Simulation summary

Be2BiI (space group P3m1) by PET-OMat-S (machine-learned potential) (remark: doubtful: it relaxed to a cell whose proportions differ from the given one's by over 8%) => formation energy 0.3 eV/atom
GeSSe (space group P3m1), 2D sheet, 1 layer by r2SCAN (remark: doubtful: it includes the strain energy of another functional's geometry) => formation energy -0.2 eV/atom